## intermetallic Y3Cu2PdIn3 (space group P-62m)
DFT (LDA) results
remark: doubtful
energy of mixing from YCuIn and YPdIn in the P-62m structure: 16.32 meV/atom